TiAl₄, film with its surfaces parallel to the (001) planes, ~10 Å thick ({310} of the parent cubic lattice), outermost Al replaced by Ni by PBE+rVV10L → workfunction 4.67 eV